Computed values

Within HSE06, near-interface Zn_Al in an a-Al2O3/a-InGaZnO4 stack (0.9 Å from interface 1 in a-Al2O3, coordinated by 4 O) (remark: one site in one model; includes a wider rearrangement of the stack; involves a charge at which the stack's own anions bond to each other; not converged with the cell's size; this method missed its lab check) is found to have a (+1/-1) charge transition level above the a-InGaZnO4 VBM of 1.16 eV, a trap depth below the conduction band of amorphous InGaZnO4, +1/-1 transition of 1.47 eV, a (+1/-1) charge transition level above the a-Al2O3 VBM of 0.80 eV and a trap depth below the conduction band of amorphous Al2O3, +1/-1 transition of 4.64 eV.
near-interface N_O in an a-SiO2/a-InGaZnO4 stack (5.5 Å from interface 1 in a-SiO2, coordinated by 2 Si) was studied in TASK (remark: one site in one model; one charge is only metastable; includes a wider rearrangement of the stack; not converged with the cell's size; an unsure charge correction; the same calculation in HSE06 missed its lab check), where its (+5/+4) charge transition level above the a-InGaZnO4 VBM equals -0.29 eV, its (+5/+3) charge transition level above the a-InGaZnO4 VBM equals -0.53 eV and its (+4/+3) charge transition level above the a-InGaZnO4 VBM equals -0.77 eV.
interstitial O near the a-HfO2/a-InGaZnO4 interface (d = 0.7 Å from interface 2 (a-InGaZnO4 side), Hf_1In_1O_1 neighbour shell at q = +1, Hf_2In_1 at q = -2) was studied in HISS (remark: one site in one model; the glass itself may hold the carrier; the defect moves or rebonds away from this site; the same calculation in HSE06 missed its lab check), where its (0/-2) charge transition level above the a-InGaZnO4 VBM equals 3.10 eV.